We ran HSE06 hybrid DFT on a neutral Rb vacancy (V_Rb) in RbScF2Cl2 (space group P4/mmm) (24-atom cell, from the pure elements) (remark: doubtful: it includes the strain energy of another functional's geometry) and found that its E_form is 6.15 eV.

When the (100) surface of FeRhCo2 (space group I-4m2) (5.4 Å film) is calculated with HSE06 hybrid DFT (remark: doubtful: the cells may be in different spin or electronic states, so their differences needn't come from the stated change), the density of states within about 0.2 eV of the Fermi energy is 0.320 states/eV per atom, the spin polarization P close to the Fermi level is -23.88 % and the largest local magnetic moment (spin contribution) is 3.509 μ_B.

We ran r2SCAN meta-GGA on a neutral Mo-on-Ni antisite (next to 12 Ni) in MoNi7 (space group Fm-3m) (32-atom cell) (remark: doubtful) and found that its M_tot per cell is 7.291 μ_B.

When the SrMgGe3 (001) surface (space group Cmcm) (6.1 Å film) is calculated with HSE06 hybrid DFT (remark: doubtful), the work function is 3.99 eV.